tetragonal AgHg2AlTe4 in No. 121, 1.5 GPa by PBEsol => calculated Eg 0.19 eV
tetragonal NiCu2 in No. 139 by r2SCAN => frequency of the lowest Γ-point optical mode (negative values denote imaginary frequencies) 163.9 cm-1
tetragonal TiVNi in No. 107 by PBEsol => frequency of the lowest Γ-point optical mode (negative values denote imaginary frequencies) 166.2 cm-1
cubic Sr2LuPO6 in No. 225 by AM05 => ΔEf -3.03 eV/atom
orthorhombic NbWB in No. 63 by HSE06 (remark: without LO-TO splitting) => highest phonon wavenumber at q = 0 (without LO–TO splitting) 622 cm-1
trigonal Nb3Ge2Sn in No. 156 by r2SCAN => calculated density 6.910 g/cm3, ⟨dNN⟩ 2.679 Å, length of lattice vector a 4.193 Å, unit cell dimension c 17.13 Å, mean Nb-site bond distance (CN = 4) 2.686 Å
trigonal CsK2I3 in No. 164 by LDA (remark: doubtful: it includes the strain energy of another functional's geometry) => ΔEf -1.74 eV/atom
triclinic MnCr2Se4 in No. 2, -3% (001) biaxial strain by PBEsol => length of lattice vector a 3.465 Å, b-axis lattice constant 6.047 Å, unit cell dimension c 6.849 Å, calculated density 6.313 g/cm3, ⟨dNN⟩ 2.469 Å, minimum first-shell coordination distance d_min of Mn 2.537 Å
α-V2O5 in Pmmn, +0.75% shear strain between [010] and [100] by PBEsol => total (electronic + ionic) dielectric constant 17.3; vs experiment: unstrained V2O5 (Pmmn): static permittivity = 13.84
Na6OSe2 in P-3m1 by r2SCAN => calculated density 2.884 g/cm3, ⟨dNN⟩ 2.418 Å, length of lattice vector a 6.583 Å, unit cell dimension c 4.785 Å, mean Se-site bond distance (CN = 12) 3.156 Å
HgInAlTe4 in I-4 by HSE06 => calculated Eg 1.52 eV
tetragonal SrCu2O2 in No. 141, +2% uniaxial deformation along [001], cell otherwise fixed by r2SCAN => ⟨dNN⟩ 1.976 Å, minimum first-shell coordination distance d_min of Sr 2.508 Å, distance from Sr to its farthest first-shell neighbor 2.729 Å